Calculated properties

According to PET-OMat-S+D3(BJ) (machine-learned potential), ordered Sr0.5Ca0.5O in #141 has a Debye temperature derived from elastic moduli of 517.6 K.

At the GGA-PBEsol level, Al2TaZn in #123 shows a Debye temperature derived from elastic moduli of 415.0 K.

At the GGA-PBEsol level, Cd2I6LiNa in #8 shows a Debye temperature derived from elastic moduli of 104.9 K.

At the GGA-PBEsol level, Be3MgS2Se2 in #160 shows a Debye temperature derived from elastic moduli of 411.2 K.